Calculated properties

r²SCAN run on amorphous In-Zn oxide (In:Zn = 1:5), Zn atom (bonded to 4 O; 2.29 Å from the defect) at an O vacancy holding two H (charge 0; as two H on metals; the missing O was bonded to 4 Zn; nearest metals Zn at 1.9 Å, Zn at 1.9 Å, Zn at 2.3 Å, Zn at 2.4 Å and Zn at 3.1 Å) (remark: such values missed their lab check; a learned potential made the glass; the sign means little, as η is near 1) finished: nuclear quadrupole coupling constant C_Q of ⁶⁷Zn = -25.6 MHz, electric field gradient asymmetry parameter = 0.93
PBEsol ΔSCF on r2SCAN+rVV10 geometries run on hydroxylated m-HfO2(001) slab with 7.6 bridge-bonded OH per nm² of surface, N atom (bonded to 2 H and C, and to Hf of the surface; donating an H bond to O) of intact adsorbed aniline, adsorbate coverage of 0.95 per nm² (remark: not checked against measurements) finished: N 1s XPS chemical shift vs. N bonded to 2 H and C in gas-phase aniline (C6H5NH2) = -0.40 eV
r2SCAN-D4/SMD//B3LYP-D4 run on the aqueous cleavage of the Si-N bond of Si(CH3)2(NH2)-NHSiH3 (a cluster model of SiCN) by H2PO4⁻, 3 further explicit waters, etchant at 1 mol/L, associative path (remark: this method missed its lab check) finished: G(product complex) − G(separated reactants) at 25 °C = -22.9 kJ mol⁻¹
r2SCAN ΔSCF run on low-density amorphous InGaZnO4 (5.53 g/cm³), Ga atom (with a share of the trapped electrons; neighbours O at 1.87, 1.90 and 1.93 Å; nearest metal In at 2.72 Å; 1.76 Å from the defect) at an O vacancy (charge 0; the missing O was bonded to 2 In and 2 Ga; nearest metals Ga at 1.8 Å, In at 1.9 Å, Ga at 2.4 Å, In at 2.6 Å and Ga at 3.4 Å) (remark: not checked against measurements; a learned potential made the glass) finished: Ga 2p core-level shift (CLS) from the mean Ga binding energy in the pristine film = -0.89 eV
DD-PBE0 on HSE06 geometries run on beta-Si3N4, complex of Si on the N site and a C-for-N substitution, charge +1, spin 1/2, on the N site with 3 Si at a mean 1.73 Å and the N site with 3 Si at a mean 1.73 Å, about C1 symmetry, nucleus: Si with 3 N at 1.70 to 1.72 Å and 1 Si at 2.21 Å, 2.21 Å from the atom with the most spin (remark: this charge is never the stable one; the isotropic part lacks core polarization) finished: ²⁹Si Fermi contact term = -29.4 MHz, axial component b of the ²⁹Si hyperfine tensor (A∥ = a + 2b) = -5.38 MHz
r²SCAN run on RuSi [Pm-3m], pure shear stress on the (123) plane in the [11-1] direction (remark: past the first instability in r2SCAN) finished: Cauchy shear stress τ under 14% shear deformation = 16.5 GPa, Cauchy shear stress τ under 17.5% shear deformation = 18.4 GPa, Cauchy shear stress τ under 21% shear deformation = 19.3 GPa, Cauchy shear stress τ under 24.5% shear deformation = 19.5 GPa, Cauchy shear stress τ under 28% shear deformation = 18.8 GPa
r²SCAN run on zinc blende GaP, complex of a S-for-P substitution and a Mg-for-Ga substitution, charge state 0 finished: mean QTAIM charge q(Ga) of 3 atoms 3.0 Å from the centre of the defect = 0.86 e, mean QTAIM charge q(P) of 3 atoms 3.1 Å from the centre of the defect = -1.05 e, mean QTAIM charge q(P) of 5 atoms 4.0 Å from the centre of the defect = -0.80 e, mean QTAIM charge q(P) of 3 atoms 4.8 Å from the centre of the defect = -0.80 e, mean QTAIM charge q(Ga) of 2 atoms 5.0 Å from the centre of the defect = 0.80 e
HSE06 run on amorphous HfO2 film on amorphous InGaZnO4, In atom (bonded to 5 O at 2.03 to 2.15 Å; 2.8 Å from the defect's centre; 4.7 Å into the amorphous InGaZnO4 from the interface) at interstitial H (charge +1; 5.8 Å into the amorphous InGaZnO4 from the interface) in a stack (remark: one small model of the interface) finished: indium partial atomic charge (IAO scheme, ground state) = 1.25 e
harmonic transition-state theory on optB88-vdW//rev-vdW-DF2 run on Mo(PF3)6(a) → Mo(PF3)5(a) + PF3(a) on oxygen-precovered molybdenum (110) at 6.8 O nm⁻², A = 1.75 nm² (remark: the same calculation in rev-vdW-DF2 missed its lab check on clean surfaces' barriers) finished: log10(k1/s⁻¹), forward step, T = 200 °C = -0.4, log10(k1/s⁻¹), forward step, T = 300 °C = 2.1, log10(k1/s⁻¹), forward step, T = 400 °C = 3.8, log₁₀ of the reaction probability per gas-surface collision at 300 °C, without blocking by the layer = -8.6
LC-ωPBE-D3(BJ)/SMD//B3LYP-D4 run on acid attack by aqueous H3O⁺ on SiH3-OH that hydrolyzes its Si-O bond, associative pathway, 3 additional explicit waters, etchant concentration 1 mol/L (remark: this method missed its lab check; in ωB97M-V/SMD it lies below a neighboring minimum, so is no barrier from that side; probably too high, as the hydronium must stay beside the bond) finished: activation free energy ΔG‡ from the isolated reactants to TS1 at 25 °C (H transfer with formation of the Si-O bond) = 37.8 kJ mol⁻¹, ΔG(TS2, Si–O cleavage + H transfer) vs. separated reactants at 25 °C = 45.9 kJ mol⁻¹
rev-vdW-DF2 with HSE06 band edges run on rutile MgF2 [P42/mnm], Be on Mg's site, with the pure elements as reservoirs (remark: not checked against measurements) finished: E_form (EF at midgap) = 1.99 eV, defect charge state q (EF at midgap) = 0.00 e
HSE06 run on luzonite-type Ga3AlAs4, Mo-for-Ga substitution, alloy with an ordered atomic arrangement finished: d_min(Mo–As), q = +1 = 2.47 Å, distance of the Mo atom from the lattice site, charge +1 = 0.02 Å, d_min(Mo–As), q = 0 = 2.46 Å, distance of the Mo atom from the lattice site, charge 0 = 0.01 Å, d_min(Mo–As), q = -1 = 2.53 Å, distance of the Mo atom from the lattice site, charge -1 = 0.06 Å
HSE06 on r2SCAN+rVV10 geometries run on layered hexagonal (held flat) GaN with Gd on 33.3% of the cation sites, clamped to the wurtzite phase's (0001) plane at -2% biaxial strain, one quasi-random Ga32Gd16N48 cell (remark: not checked against measurements) finished: energy referenced to the wurtzite film = 391.0 meV per formula unit
optB88-vdW//rev-vdW-DF2 run on the reaction Ti(CH3)Cl3* → Ti(CH3)Cl2* + Cl* on Al-terminated Al3Ti(110) precovered with 17.1 H per nm², 1.4 nm² cell (remark: the same calculation in rev-vdW-DF2 missed its lab check on clean surfaces' barriers; the search may have missed a lower arrangement of the layer) finished: activation energy from the adsorbed reactant = 0.12 eV
r2SCAN+rVV10 on r2SCAN geometries run on Ge [Fd-3m], (111) cleavage through a layer of substitutional P on Ge sites, 1.79 P atoms/nm² (1 per 4 primitive surface cells), charge-neutral supercell, cleaved between atomic layers 2.46 Å apart (remark: not checked against measurements; less certain, as the guest may lift the face's reconstruction) finished: change in relaxed cleavage energy per phosphorus atom (energy of segregation from the crystal to the cleaved surface, negative means embrittlement) = -1.29 eV, relative change in relaxed W_sep vs. the pure crystal = -14.3 %, relaxed work of separation W_sep (both surfaces combined) = 2.22 J m⁻²
r²SCAN run on amorphous In-Ga-Zn oxide (In:Ga:Zn = 2:1:3), Zn atom (bonded to 3 O; 3.27 Å from the defect) at interstitial H (charge +1; as a hydroxyl; nearest metals Ga at 2.4 Å, Zn at 2.6 Å, Zn at 2.7 Å, In at 2.7 Å and Ga at 3.0 Å) (remark: such values missed their lab check; a learned potential made the glass; the sign means little, as η is near 1) finished: nuclear quadrupole coupling constant C_Q of ⁶⁷Zn = 47.0 MHz, electric field gradient asymmetry parameter = 0.92
r²SCAN run on O vacancy near the SiO2/Al0.25Ga0.75N interface, polar faces of Al0.25Ga0.75N, 4.4 Å into the amorphous SiO2 from interface 1, the metal face, (0001), of Al0.25Ga0.75N against SiO2, at a site bonded to 2 Si, Fermi level at the VBM of Al0.25Ga0.75N, against O2 molecules (remark: one site in one model; not checked against measurements) finished: defect formation energy E_f for q = 0 = 5.56 eV
DD-PBE0 on HSE06 geometries run on α-Al2O3, Ag at an interstitial site, charge +2, spin 1/2, about Ci symmetry, nucleus: Ag with 6 O at 2.07 to 2.18 Å and 2 Al at 2.30 Å, part of the defect and with the most spin finished: net spin within the atom's Voronoi cell = 0.483 electrons
r2SCAN ΔSCF on r2SCAN+rVV10 geometries run on hydroxylated monoclinic ZrO2(-111), with 4.5 bridging OH per nm², Cl atom (in Cl4Ta; bonded to Ta, and to Zr of the surface; accepting an H bond from O; Cl-Ta 2.63 Å, Cl-surface Zr 2.75 Å) of the adsorbed product of the step O-H* + TaCl5 → O-TaCl4* + HCl, coverage 0.75 per nm² (remark: its lab check passed, but had no case like this; the product may have lower forms) finished: Cl 2p3/2 binding energy (referenced to the vacuum level of the adsorbate-free surface, calibrated to one measured line) = 203.10 eV
CCSD(T) with a fixed core hole on r2SCAN+rVV10 geometries run on gaseous benzene (C6H6), C atom (bonded to H and 2 C; one of 6 alike), molecule in isolation finished: C 1s core-level shift with respect to C bound to 4 H atoms in gaseous CH4 = -0.48 eV
LC-ωPBE-D3(BJ)/SMD//B3LYP-D4 run on reaction of H3O⁺(aq) with the SiGe model cluster SiH(GeH3)2-OH that hydrolyzes the Si–O bond, associative pathway, 3 additional explicit waters, etchant concentration 1 mol/L (remark: this method missed its lab check; probably too high, as the hydronium must stay beside the bond) finished: largest free energy barrier at 25 °C measured from the reactants or any preceding minimum = 54.5 kJ mol⁻¹, base-10 logarithm of the per-bond Eyring rate in s⁻¹ at 25 °C and an etchant concentration of 1 mol L⁻¹ = 3.2
r²SCAN run on wurtzite GaN [P6_3mc], complex of a Si-for-Ga substitution and a Li-for-Ga substitution, charge 0, Cs symmetry, local vibrational mode: the 6th highest of 11, in a phonon gap finished: fraction of the mode's kinetic energy on an N atom 1.79 Å from the defect's Si (2nd largest fraction among 3 such atoms) = 0.03, proportion of the vibrational mode's kinetic energy carried by an N neighbour 1.79 Å away from the Si of the defect (3rd greatest share of 3 such neighbours) = 0.02, tilt of the defect Li atom's oscillation direction away from the c-axis = 76 degrees
r²SCAN run on interstitial F near the interface of amorphous HfO2 on amorphous InGa3Zn2O8, 5.4 Å into the amorphous InGa3Zn2O8 from interface 1, bonded to 1 Ga at charge +1, bonded to 2 Zn at charge -1 (remark: one site in one model; the glass itself may hold the carrier; includes a wider rearrangement of the stack; involves a charge at which the stack's own anions bond to each other; the defect moves or rebonds away from this site; the same calculation in HSE06 missed its lab check) finished: Fermi level above the amorphous InGa3Zn2O8 VBM at which charge states +1 and -1 have equal formation energy = 0.72 eV
r2SCAN+rVV10//rev-vdW-DF2 run on CH3CH2CH2 surface species on a Ni2Al3(10-11) slab with aluminum termination (remark: the same calculation in rev-vdW-DF2 missed its lab check) finished: formation energy relative to CH4(g) and H2(g) = 1.19 eV
HSE06 ΔSCF run on Al0.25Ga0.75N/GaN(0001) with the Al0.25Ga0.75N coherently strained to the substrate, Ga atom (bonded to 4 N at 1.95 to 1.96 Å; 3.4 Å from the defect's centre; 4.2 Å into the Al0.25Ga0.75N from the interface at the Ga face (0001) of GaN) (the higher in binding energy of 2 such) at interstitial H (charge +1; 5.3 Å into the Al0.25Ga0.75N from the interface at the Ga face (0001) of GaN) in a stack (remark: atoms' shifts narrowly missed their lab check; one small model of the interface; the alloy is an ordered stand-in; includes this model's interface dipole) finished: Ga 2p core-level shift (CLS) from the mean binding energy inside the GaN in the absence of the defect = 0.43 eV
r²SCAN run on silicon in place of an tungsten atom in amorphous W39Si23N38, mean of the per-site values (remark: not checked against measurements; a learned potential made the glass; sites were chosen for an easy hop of the host's atom) finished: migration barrier into a neighboring W vacancy = 0.71 eV
r2SCAN+rVV10 run on bare TiO2 anatase (101), reaction Sn(NMe2)4 → Sn(NMe2)3* + NMe2* (dissociative adsorption), simulation cell of area 1.16 nm² (remark: charges from the smooth valence density) finished: total Bader charge of the atoms that came from the gas, with the products adsorbed = 0.38 e
HSE06 ΔSCF on r2SCAN geometries run on a-Ga-Zn-O (cation ratio Ga:Zn = 1:5), Zn atom (neighbours O at 1.89, 2.00, 2.01 and 2.14 Å; nearest metal Ga at 2.97 Å; 2.6 Å from the defect) at interstitial H (charge +1; as a hydroxyl; nearest metals Zn at 2.6 Å, Zn at 2.6 Å, Zn at 2.7 Å, Zn at 3.1 Å and Ga at 3.4 Å) (remark: not checked against measurements; a learned potential made the glass; includes a lasting rearrangement of the glass; without the cell's charged background, about 0.2 eV higher per unit of positive charge) finished: Zn 2p core-level shift (CLS) from the mean Zn binding energy in the pristine film = 0.40 eV
HISS run on hexagonal La2O3 [P-3m1], Si-for-La substitution, μ_tot(q = +1) = 0 μB, μ_tot(q = 0) = 1 μB (remark: one charge is never the lowest (negative U); depends on the cell's size; this method missed its lab check) finished: (0/+1) level relative to the valence band maximum = 5.38 eV, (0/+1) level's depth below the conduction band minimum = 0.51 eV
r2SCAN molecular dynamics run on GaSb [F-43m], Sb PKA, PKA bonded to 4 Ga, 144-atom supercell, T = 0 K, recoil about 3° off [110] and 33° from the direction to a bonded neighbor, impact parameter 0.2 Å with the Sb atom 4.3 Å ahead (remark: not checked against measurements; from the kinematics of one head-on collision with a free atom) finished: E_min of H ions to transfer Ed (any surviving defect) = 461 eV, E_min of He ions to transfer Ed (any surviving defect) = 122 eV, E_min of B ions to transfer Ed (any surviving defect) = 50.1 eV, E_min of F ions to transfer Ed (any surviving defect) = 32.1 eV, E_min of Ar ions to transfer Ed (any surviving defect) = 20.2 eV, E_min of As ions to transfer Ed (any surviving defect) = 15.9 eV
ωB97X-D3(BJ) run on gaseous Co(Me-amd)(CH3), Me-amd: N,N'-dimethylacetamidinate finished: dipole moment μ = 3.55 D
r2SCAN on HSE06 geometries run on 4H-SiC [P6_3mc], complex of a P-for-Si substitution and a B-for-C substitution, 4H polytype, charge +1, spin 1/2, on the quasi-cubic site of C and the quasi-cubic site of Si, about C1 symmetry, nucleus: C with 4 Si at 1.87 to 1.89 Å, 3.14 Å from the atom with the most spin (remark: in a test radical the isotropic part was over 25% off the all-electron value) finished: ¹³C Fermi contact term a = 4.32 MHz, b(¹³C) (where A∥ = a + 2b) = 3.10 MHz